With LDA, we obtain for Pu2Pt2In (P4/mbm) (remark: not the ground state) a D(E) averaged from about 0.2 eV below to about 0.2 eV above E_F of 3.146 states/eV per atom, a spin polarization near the Fermi level of 82.92 % and a highest spin moment of any atom of 4.586 Bohr magnetons.
With r2SCAN, we obtain for hexagonal NbB2 (ε_biax = +3.6% in the (10-10) plane, all other strains zero) a D(E) averaged from about 0.2 eV below to about 0.2 eV above E_F of 0.379 states/eV per atom, an average electron speed at the Fermi level of 7.690 10⁵ m/s, an energy relative to the unstrained structure of 48.60 meV per atom and an avg. in-plane stress (+ = tension) of 21.67 GPa.
With HSE06, we obtain for Sn4Ag2Pt (C2/m) a D(E) averaged from about 0.2 eV below to about 0.2 eV above E_F of 0.256 states/eV per atom, a G_VRH of 30.46 GPa, a Young's modulus (Voigt–Reuss–Hill average) of 80.69 GPa, a ν (Hill average) of 0.324, a v_L (polycrystal) of 3.542 km s⁻¹ and a speed of sound (shear waves, polycrystal) of 1.806 km s⁻¹.
Calculations on A15 Nb3Sn (Pm-3n) (+1.6% uniaxial strain along [001]) with HISS yield a D(E) averaged from about 0.2 eV below to about 0.2 eV above E_F of 0.840 states/eV per atom, an energy relative to the unstrained structure of -2.966 meV per atom and a uniaxial stress σ (positive in tension) of 1.052 GPa.
With PBEsol, we obtain for 1T-NbS2 (P-3m1) a D(E) averaged from about 0.2 eV below to about 0.2 eV above E_F of 0.613 states/eV per atom and an average electron speed at the Fermi level of 4.397 10⁵ m/s.
Calculations on AgCoLa2 (P21/m) (-0.75% [010] uniaxial strain) with PBEsol yield a D(E) averaged from about 0.2 eV below to about 0.2 eV above E_F of 0.759 states/eV per atom.
Calculations on Sn2WS4Se2 (P3m1) (constrained to the WV2S4Se2 lattice) with BEEF-vdW yield a D(E) averaged from about 0.2 eV below to about 0.2 eV above E_F of 0.220 states/eV per atom.
Calculations on Mg5PdIn2 (I4/mmm) (+1% biaxial strain in the (001) plane) with HSE06 (remark: doubtful) yield a D(E) averaged from about 0.2 eV below to about 0.2 eV above E_F of 0.354 states/eV per atom.
Calculations on CrRu2Rh6 (C2/m) (+2.4% biaxial strain in the (001) plane) with r2SCAN yield a D(E) averaged from about 0.2 eV below to about 0.2 eV above E_F of 1.118 states/eV per atom and an avg. in-plane stress (+ = tension) of 12.00 GPa.
Calculations on Al5Fe (P-62m) with optB88-vdW yield a D(E) averaged from about 0.2 eV below to about 0.2 eV above E_F of 0.549 states/eV per atom and a highest spin moment of any atom of 0.100 Bohr magnetons.
Calculations on Sn2PdPt3Y2 (P3m1) (constrained to the Y2Pt3PdGa2 lattice) with rev-vdW-DF2 yield a D(E) averaged from about 0.2 eV below to about 0.2 eV above E_F of 0.424 states/eV per atom.
With PBEsol, we obtain for NdZnAl (P-62m) a D(E) averaged from about 0.2 eV below to about 0.2 eV above E_F of 1.805 states/eV per atom, a spin polarization near the Fermi level of 69.62 % and a highest spin moment of any atom of 3.150 Bohr magnetons.